Calculated properties

hybrid DFT (HSE06) run on Ga2Al4P3As3 (P-4m2) finished: calculated lowest direct bandgap = 2.108 eV
DFT-LDA run on tetragonal MgSc2GeN4 (#121) finished: calculated lowest direct bandgap = 3.011 eV